{"compound": "TiRh6Au2", "space_group": "Immm, #71", "method": "r²SCAN", "theoretical VBM–CBM gap [eV]": 0.00}
{"compound": "Sr2NiRu3Ge4", "space_group": "C222", "method": "HSE", "theoretical VBM–CBM gap [eV]": 0.00}
{"compound": "Zn2IrPd5", "space_group": "Cmmm", "method": "r²SCAN", "theoretical VBM–CBM gap [eV]": 0.00}
{"compound": "carborundum", "space_group": "Cm, #8", "method": "r²SCAN", "theoretical VBM–CBM gap [eV]": 0.00, "experiment": "SiC (phase not stated): band gap = 3.23 eV (one of several polytypes)"}
{"compound": "UWN4", "space_group": "P4/mmm, #123", "method": "TM", "theoretical VBM–CBM gap [eV]": 0.00}
{"compound": "Cu2HgSiS2Se2", "space_group": "Fmm2", "method": "r²SCAN", "theoretical VBM–CBM gap [eV]": 0.54}
{"compound": "TbRu2P2", "space_group": "I4/mmm, #139", "method": "PBEsol+U+SOC", "theoretical VBM–CBM gap [eV]": 0.00}
{"compound": "ordered In0.5Ga0.5As", "space_group": "R-3m, #166", "system": "(11-20)-oriented surface, 3.9 Å slab", "method": "GGA-PBEsol", "theoretical VBM–CBM gap [eV]": 0.00, "experiment": "bulk In0.5Ga0.5As (alloy, F-43m): band gap = 0.81 eV"}